formula  symmetry  functional  bulk modulus B$_0$ [GPa]  measured
RhIn$_3$Fe$_3$MnO$_{12}$  P6$_3$/mmc  r2SCAN+U  193  -
zinc-blende LiF  F-43m  r2SCAN+rVV10  60  LiF (Fm-3m): bulk modulus = 65 GPa (isothermal, static compression)
Ni$_2$CuO$_3$  C2/m  r2SCAN+U  191  -
CoSr$_2$O$_3$Br  P2$_1$/m  r2SCAN+U+rVV10  54  -
Co2Ni  Pnma  PBEsol  241  -
AgGaS2  P3m1  r2SCAN  81  AgGaS2 (I-42d): bulk modulus = 66.8 GPa
KCN  C2/m  r2SCAN  29  KCN (NaCl type, Fm-3m): bulk modulus = 14.3 GPa
Cr$_2$FeO$_4$  I4$_1$/amd  r2SCAN+U  193  Cr2FeO4 (chromite, spinel, Fd-3m): bulk modulus = 203.3 GPa (single crystal, 298 K, adiabatic)